Simulation summary

## tetragonal Ga4NPAs2(100) slab (#121), 13.3 Å film
AM05 results
valence band maximum below the vacuum level: 4.51 eV

## tetragonal WIr2Al(110) slab (#123), 8.0 Å film
r²SCAN+SOC results
density of states within about 0.2 eV of the Fermi energy: 0.587 states/eV per atom

## trigonal CaMg2PBi (#156), neutral antisite Bi on the P sublattice (BiP), 45-atom cell
RS-DDH results
remark: doubtful: the step to a band edge, which was taken from another method's bands, may not hold here
theoretical largest eigenvalue gap in the neighborhood of the Fermi level: 1.189 eV
theoretical energy gap between occupied and unoccupied states: 1.189 eV

## trigonal Cs2NaMnH6 (#164), neutral native Cs interstitial (Cs_{i}), 60-atom cell
HSE06 results
remark: doubtful
theoretical largest eigenvalue gap in the neighborhood of the Fermi level: 1.351 eV

## Co3Ga4 (R-3m), (0001) surface, 6.4 Å film
HSE06 results
remark: doubtful: it includes the strain energy of another functional's geometry
surface formation energy: 1.51 J m-2

## Hf3Zr2S5Se5 (P3m1), neutral S-on-Se antisite (site 1 of 5), 45-atom cell
M11-L results
theoretical largest eigenvalue gap in the neighborhood of the Fermi level: 0.734 eV
theoretical energy gap between occupied and unoccupied states: 0.734 eV

## monoclinic Ni2Cu(100) slab (#15), 9.5 Å film
PBEsol+DMFT results
theoretical E_gap: 0.00 eV

## tetragonal Zr2AuAl2(100) slab (#127), 19.7 Å film
r2SCAN results
theoretical E_gap: 0.00 eV

## rhombohedral CsRb4I5 (#166)
PBEsol results
remark: without LO-TO splitting
highest-frequency Γ mode without LO–TO splitting: 95 1/cm

## hexagonal BeLa3CrS7 (#173), neutral O interstitial (O_{i}), 24-atom cell, from the pure elements
PBEsol results
remark: not the ground state
E_f: -1.26 eV

## trigonal ZrTiNb2Mn8 (#156)
PBEsol results
formation energy from the elements: -0.23 eV atom⁻¹

## Fe3Co3Pt2 (Fmmm)
HSE06 results
remark: doubtful: it relaxed to a cell whose proportions differ from the given one's by over 8%
volume per atom: 13.3 Å³/atom

## Ag2TeS (Cmc21), neutral H interstitial, 32-atom cell, from the pure elements
r²SCAN+D4 results
remark: doubtful: it includes the strain energy of another functional's geometry
E_f: 0.28 eV

## tetragonal La4PSe3 (#139)
HSE12s results
theoretical E_gap: 0.00 eV

## monoclinic NaHf2ZrO6 (#8)
SevenNet-0 (machine-learned potential) results
Debye characteristic temperature from elastic data: 358.4 K

## rock-salt CdSe, Ge substituting for Se (GeSe), 1 in 16
r2SCAN results
remark: doubtful: it includes the strain energy of another functional's geometry
substitution energy E_sub: 3.49 eV

## tetragonal V5RuGa2 (#115)
HSE06 results
density of states within about 0.4 eV of the Fermi energy: 0.704 states/eV per atom

## triclinic TlSbS2(001) slab, 11.2 Å film
HSE06 results
valence band maximum below the vacuum level: 5.57 eV

## hexagonal BaTiO3, vanadium substituting for Ti (site 1 of 2), 1 in 6
HSE06 results
net spin magnetization integrated over the cell: 1 μ_B
highest spin moment of any atom: 0.858 μ_B

## monoclinic In4Bi(001) slab (#12), 11.0 Å film
HSE06 results
work function: 3.93 eV

## monoclinic MgZn7O8 (#8), neutral Zn vacancy (VZn) (site 1 of 5), 32-atom cell
r2SCAN results
average outward breathing displacement of the defect's nearest neighbours: 0.199 Å
largest host-atom relaxation distance: 0.213 Å

## monoclinic In2AlGa5P6Sb2 (#6)
r2SCAN results
volume per atom: 23.7 Å³/atom

## tetragonal IrCo2Al3 (#123), neutral antisite Al on the Co sublattice (AlCo), 24-atom cell
PBEsol+DMFT results
maximum PM-phase persistent d-shell moment: 0.248 μ_B
max. instantaneous d moment: 1.347 μ_B

## InSbSe, Pb substituting for Sb (PbSb) (site 2 of 2) in a sheet, 1 in 12
r2SCAN results
remark: doubtful
valence band maximum below the vacuum level: 5.15 eV